{"compound": "Mg3RhZn", "space_group": "Pmmn", "method": "r2SCAN meta-GGA", "modulus of rigidity (G) [GPa]": 15.2, "modulus of elasticity [GPa]": 42.3, "Poisson ratio (ν)": 0.39, "ρ [g/cm³]": 4.43, "bulk modulus [GPa]": 64.6, "universal anisotropy": 14}
{"compound": "KBeCrS3", "space_group": "Cmcm", "method": "r2SCAN meta-GGA", "K 3p orbital occupancy per atom": 6.0, "occupied K 3p band center relative to the valence band maximum [eV]": -13.32, "Cr 3d orbital occupancy per atom": 4.7, "occupied Cr 3d band center relative to the valence band maximum [eV]": -1.83, "S 3p orbital occupancy per atom": 4.8, "occupied S 3p band center relative to the valence band maximum [eV]": -2.41}
{"compound": "Hf4RuRh3", "space_group": "I4/mmm", "method": "r2SCAN meta-GGA", "ε_1 at 633 nm": -0.94, "optical dielectric constant (imaginary part, 633 nm)": 12}
{"compound": "Na2Cr2HfS6", "space_group": "C2/m, #12", "method": "r2SCAN meta-GGA", "average QTAIM charge of Na [e]": 0.87, "average QTAIM charge of Cr [e]": 1.42, "average QTAIM charge of Hf [e]": 2.27, "average QTAIM charge of S [e]": -1.14}
{"compound": "Tl3Bi3ZrTe8", "space_group": "R-3m, #166", "method": "r2SCAN+rVV10", "mean atomic volume [Å3/atom]": 35.8}
{"compound": "Li2GaAlO4", "space_group": "Pmn21, #31", "method": "r2SCAN meta-GGA", "electron effective mass along [100] [m₀]": 0.40, "effective electron mass in the c direction [m₀]": 0.45, "electron effective mass along the b axis [m₀]": 0.49}
{"compound": "Ti5Ru6In", "space_group": "Immm, #71", "method": "r2SCAN meta-GGA", "minimum titanium–ruthenium bond distance d_min [Å]": 2.63, "minimum ruthenium–indium bond distance d_min [Å]": 2.73}
{"compound": "Zr3Pt3In2Al", "space_group": "Amm2, #38", "method": "r2SCAN meta-GGA", "Zr 4d partial density of states at the Fermi level per eV per Zr atom": 0.40, "Pt 5d partial density of states at the Fermi level per eV per Pt atom": 0.10, "In 5s partial density of states at the Fermi level per eV per In atom": 0.012, "In 5p partial density of states at the Fermi level per eV per In atom": 0.12, "Al 3p partial density of states at the Fermi level per eV per Al atom": 0.089}
{"compound": "K3NaCr2O8", "space_group": "P-3m1, #164", "method": "r2SCAN meta-GGA", "hydrostatic pressure coefficient of the energy gap [meV/GPa]": -7.0, "theoretical dE_g/d ln V [eV]": 0.24, "theoretical V(∂E_g^dir/∂V) [eV]": -0.12, "bulk modulus [GPa]": 34.6}
{"compound": "Mg2PtNpO8", "space_group": "Cmmm, #65", "system": "Np-237 Moessbauer spectrometry", "method": "r2SCAN meta-GGA", "Np IS vs. NpAl2 [mm/s]": -62}
{"compound": "MnZnGa2", "space_group": "P4/mmm, #123", "method": "r2SCAN meta-GGA", "wavelength of the dip in reflectivity [nm]": 400, "minimum reflectance of the dip [%]": 61}
{"compound": "TiNi4Zn", "space_group": "F-43m, #216", "method": "r2SCAN meta-GGA", "average QTAIM charge of Ti [e]": 1.50, "average QTAIM charge of Ni [e]": -0.42, "average QTAIM charge of Zn [e]": 0.20}